DFT results

| Compound | Case | Theory | Remark | Result |
|---|---|---|---|---|
| gas-phase reaction ReO3Et → ReO3H + C2H4 | - | CCSD(T)//PBE0-D3(BJ) | not checked against measurements | reaction enthalpy at 298 K 135.2 kJ/mol |
| gas-phase reaction SbBr3 + H2O → SbBr2(OH) + HBr | - | PBE0-D3(BJ) | not checked against measurements | reaction enthalpy at 298 K 59.1 kJ/mol; reaction entropy at 298 K and 1 bar 9 J/(mol K) |
| gas-phase reaction Zn(NiPr2)2 → Zn(NHiPr)(NiPr2) + propene | - | PBE0-D3(BJ) | not checked against measurements | reaction enthalpy at 298 K 85.5 kJ/mol; reaction entropy at 298 K and 1 bar 199 J/(mol K) |
| gas-phase reaction HfCpCl3 + C6H5OH → Hf(OC6H5)Cl3 + CpH | second reactant: a molecular model of a phenolic hydroxyl; surface modeled: an oxidised carbon mask, or a resist | ωB97M-V//ωB97X-D3(BJ) | not checked against measurements | reaction enthalpy at 298 K 23.3 kJ/mol; Gibbs energy of reaction at 100 °C and 1 bar 16.8 kJ/mol; Gibbs energy of reaction at 200 °C and 1 bar 16.0 kJ/mol; Gibbs energy of reaction at 300 °C and 1 bar 15.5 kJ/mol; Gibbs energy of reaction at 400 °C and 1 bar 15.1 kJ/mol |
| gas-phase reaction BiCl3 + NH3 → BiCl2(NH2) + HCl | - | ωB97M-V//PBE0-D3(BJ) | not checked against measurements | reaction enthalpy at 298 K 79.7 kJ/mol; Gibbs energy of reaction at 298 K and 1 bar 76 kJ/mol; Gibbs energy of reaction at 500 K and 1 bar 74 kJ/mol; Gibbs energy of reaction at 700 K and 1 bar 71 kJ/mol |
| gas-phase reaction CH3N(CH3)CH2CHNCH3 → HN(CH3)2 + CH2CHNCH2 | - | rev-vdW-DF2//PBE0-D3(BJ) | not checked against measurements | reaction enthalpy at 298 K 78.2 kJ/mol |
| the gas-phase reaction Si(nBu)(OMe)3 → SiH(OMe)3 + C4H8 | C4H8: 1-butene | ωB97M-V//PBE0-D3(BJ) | not checked against measurements | reaction enthalpy at 298 K 129.9 kJ/mol; Gibbs energy of reaction at 298 K and 1 bar 76 kJ/mol; Gibbs energy of reaction at 500 K and 1 bar 37 kJ/mol; Gibbs energy of reaction at 700 K and 1 bar -1 kJ/mol |
| gas-phase reaction Hf(CH3)2Cp2 + cyclo[OSiH2OSiH2] → Hf(OSiH2OSiH2(cyclo[CHCHCHCHCH]))(CH3)2Cp | second reactant: a molecular model of a siloxane ring of two Si; surface modeled: silica | PBE0-D3(BJ)//ωB97X-D3(BJ) | not checked against measurements | reaction enthalpy at 298 K -69.3 kJ/mol |
| gas-phase reaction AlH(CH3)2 → Al(CH3) + CH4 | - | optB88-vdW//PBE0-D3(BJ) | not checked against measurements | reaction enthalpy at 298 K 97.3 kJ/mol |
| vapor-phase ligand metathesis of GeCl4 with Si2H6 giving GeHCl3 and SiH3SiH2Cl | - | CCSD(T)//ωB97X-D3(BJ) | not checked against measurements | reaction enthalpy at 298 K -25.4 kJ/mol |
| the gas-phase reaction Co(acac)3 + HF → CoF(acac)2 + Hacac | acac: acetylacetonato | ωB97M(2)//PBE0-D3(BJ) | not checked against measurements; the functionals disagree widely; far from the other functionals; a ground state's spin is unsure | reaction enthalpy at 298 K 173.9 kJ/mol |
| gas-phase silylation reaction ZnCl2 + Si2H6 → Zn(SiH3)Cl + SiH3Cl | - | PW6B95-D3(BJ)//ωB97X-D3(BJ) | not checked against measurements | reaction enthalpy at 298 K -5.0 kJ/mol |
| gas-phase reaction SiBr2Cl2 → SiBr2Cl + Cl | - | rev-vdW-DF2//PBE0-D3(BJ) | not checked against measurements | reaction enthalpy at 298 K 422.4 kJ/mol |
| gas-phase reaction Al(CH3CH(CH3)O)(C2H5)2 → Al(C2H5)2(CH3) + CH3CHO | - | r2SCAN-D4//PBE0-D3(BJ) | not checked against measurements | reaction enthalpy at 298 K 178.3 kJ/mol |
| the gas-phase reaction GeH3(SiH3) → GeH2 + SiH4 | - | ωB97M-V//PBE0-D3(BJ) | not checked against measurements | reaction enthalpy at 298 K 154.7 kJ/mol; Gibbs energy of reaction at 298 K and 1 bar 115 kJ/mol; Gibbs energy of reaction at 500 K and 1 bar 88 kJ/mol; Gibbs energy of reaction at 700 K and 1 bar 63 kJ/mol |
| the gas-phase reaction Rh(hfac)(C2H4)2 + NH3 → Rh(NH2)(C2H4)2 + Hhfac | hfac: hexafluoroacetylacetonato | r2SCAN-D4//PBE0-D3(BJ) | not checked against measurements | reaction enthalpy at 298 K 187.0 kJ/mol |
| the gas-phase reaction Sc(Me-amd)3 → Sc(Me-amd)2 + Me-amd | Me-amd: N,N'-dimethylacetamidinate | RPBE//PBE0-D3(BJ) | not checked against measurements | reaction enthalpy at 298 K 372.0 kJ/mol |
| gas-phase reaction SiEt4 + H2S → SiEt3(SH) + C2H6 | - | PBE0-D3(BJ) | not checked against measurements | reaction enthalpy at 298 K -74.4 kJ/mol; reaction entropy at 298 K and 1 bar 12 J/(mol K) |
| the gas-phase reaction Ge(iPr-amd)2 + H2O → Ge(OH)(iPr-amd) + HiPr-amd | iPr-amd: N,N'-diisopropylacetamidinato | r2SCAN-D4//PBE0-D3(BJ) | not checked against measurements | reaction enthalpy at 298 K -22.3 kJ/mol |
| the gas-phase oxidative addition MoCp2 + NH3 → MoH(NH2)Cp2 | - | r2SCAN-D4//ωB97X-D3(BJ) | the same calculation in ωB97M-V missed its lab check on transition metals' reaction enthalpies | reaction enthalpy at 298 K -52.8 kJ/mol |
| gas-phase silylation Al(CH3CH(CH3)O)(CH3)2 + Si2H6 → Al(CH3CH(CH3)O)(SiH3)(CH3) + SiH3CH3 | - | r2SCAN-D4//ωB97X-D3(BJ) | not checked against measurements | reaction enthalpy at 298 K 3.1 kJ/mol |
| gas-phase reaction Pt(acac)2 → Pt(CH3C(O)CHCO)(acac) + CH3 | acac: acetylacetonate | r2SCAN+rVV10//PBE0-D3(BJ) | not checked against measurements | reaction enthalpy at 298 K 290.9 kJ/mol |
| gas-phase oxidative addition Pt(CH3)2(cod) + CH3OH → PtH(CH3O)(CH3)2(cod) | cod: 1,5-cyclooctadiene | ωB97M-V//ωB97X-D3(BJ) | this method missed its lab check on transition metals' reaction enthalpies; the path may end in a higher isomer of the product | reaction enthalpy at 298 K 92.2 kJ/mol; Gibbs energy of reaction at 100 °C and 1 bar 157.2 kJ/mol; Gibbs energy of reaction at 200 °C and 1 bar 174.9 kJ/mol; Gibbs energy of reaction at 300 °C and 1 bar 192.4 kJ/mol; Gibbs energy of reaction at 400 °C and 1 bar 209.9 kJ/mol |
| protolytic elimination of CH4 from B(CH3)3 + HCl to form BCl(CH3)2 in the gas phase | - | PBE0-D3(BJ)//ωB97X-D3(BJ) | - | reaction enthalpy at 298 K -97.8 kJ/mol |